Calculated properties

Crystal	Case	Theory	Remark	Result
SiMe2(NMe2)2 adsorbed on 4H-SiC(0001), with one OH on each top Si atom	coverage 1.02 per nm², intact	r2SCAN+rVV10	an idealized termination	net Bader charge on the adsorbate 0.05 e; vacuum level shift on adsorption -0.46 eV
HfF₄ on amorphous SiO₂ carrying OSiMe3 and OH at 2.1 and 2.1 per nm², respectively	molecular adsorbate, areal density 0.69 nm⁻²	r2SCAN+rVV10	distant slab atoms move, so it may depend on the cell's size; one small patch, and a learned potential made the glass; the surface is metastable, as it has a lower form	net Bader charge on the adsorbate -0.11 e; vacuum level shift on adsorption 0.49 eV
Al(CH₃)₃I_ads on copper (111)	-	rev-vdW-DF2	an adsorbate has partly split	net Bader charge on the adsorbate -0.35 e; work function change on adsorption (one adsorbate per 0.9 nm²) -0.05 eV; highest harmonic wavenumber of the adsorbate 3011 cm-1
CH₃CH₂CH₂C_ads on tungsten (110)	-	rev-vdW-DF2	-	net Bader charge on the adsorbate -0.95 e; work function change on adsorption (one adsorbate per 1.14 nm²) -0.51 eV; highest harmonic wavenumber of the adsorbate 3013 cm-1
Sc(CH3C(O)CHC(CH2)O) adsorbed on Sc/Si-terminated ScSi(010) (axes c < a < b)	-	rev-vdW-DF2	-	net Bader charge on the adsorbate -1.03 e; work function change on adsorption (one adsorbate per 1.16 nm²) 0.26 eV; highest harmonic wavenumber of the adsorbate 3077 cm-1
atomic Al adsorbed on Al/Ni-terminated NiAl(110) precovered with 3.2 I per nm²	0.94 nm² cell	rev-vdW-DF2	-	net Bader charge on the adsorbate 0.70 e; work function change on adsorption -0.09 eV; highest harmonic wavenumber of the adsorbate 236 cm-1
CH3C(O)O adsorbed on Rh(211)	-	rev-vdW-DF2	-	net Bader charge on the adsorbate -0.51 e; work function change on adsorption (one adsorbate per 1.07 nm²) -0.46 eV; highest harmonic wavenumber of the adsorbate 3072 cm-1
atomic O on Cl/Ge(111) with a single Cl bonded to each top Ge atom	surface coverage 0.80 /nm²	r2SCAN+rVV10	a bond of the surface opens	net Bader charge on the adsorbate -1.25 e; vacuum level shift on adsorption 0.06 eV; magnitude of the adsorbate's Hirshfeld spin moment 0.00 μB
adsorbed SiH₂N(CH₃)₂ on silicon-terminated MoSi₂(10-11) (hexagonal polymorph)	-	rev-vdW-DF2	the surface itself rearranges; some starts fell apart, so it may be short-lived	net Bader charge on the adsorbate -0.48 e; work function change on adsorption (one adsorbate per 1.07 nm²) -1.11 eV; highest harmonic wavenumber of the adsorbate 3039 cm-1
adsorbed AsH₃ on a bare α-Al₂O₃ (0001) surface	molecular adsorbate, areal density 0.73 nm⁻²	r2SCAN+rVV10	-	net Bader charge on the adsorbate 0.04 e; vacuum level shift on adsorption -0.67 eV
TiNCl adsorbate on the N/Ti-terminated TiN(100) facet	-	rev-vdW-DF2	-	net Bader charge on the adsorbate -0.54 e; work function change on adsorption (one adsorbate per 1.07 nm²) 0.89 eV; highest harmonic wavenumber of the adsorbate 757 cm-1
H adatom on Mo(110) already carrying 1.7 (CH₃)₃CN species/nm²	surface cell area 1.75 nm²	rev-vdW-DF2	-	net Bader charge on the adsorbate -0.47 e; work function change on adsorption 0.00 eV; highest harmonic wavenumber of the adsorbate 1095 cm-1